DFT results

crystal, symmetry, case, functional, energy relative to the unstrained cell [meV/atom], "mean in-plane stress, positive in tension [GPa]"
Sr2AsBr, #166, +1.2% biaxial strain in the (0001) plane, TPSS, 1.865, 0.739